DFT results

According to r²SCAN, Hf2Sn2N (space group P-3m1) has a computed band gap of 0.0 eV.
At the HSE06 level, Ga5O6N (space group P63mc) shows a computed band gap of 3.9 eV.
According to HSE06+D3, YMgNiBi2 (space group R3m) has a computed band gap of 0.0 eV.
According to HSE06, GdIn3Ga8F36 (space group P321) has a computed band gap of 7.1 eV.
According to HSE06, K2BeTiO4 (space group Pca21) has a computed band gap of 6.3 eV.
At the HSE06 level, CeGd3O6 (space group Ia-3) shows a computed band gap of 2.6 eV.
According to HSE06, Gd8Y4Al17Si3O45N3 (space group P1) has a computed band gap of 4.1 eV.
According to HSE06+D3, Cd2SnS4 (space group I-42m) has a computed band gap of 2.7 eV.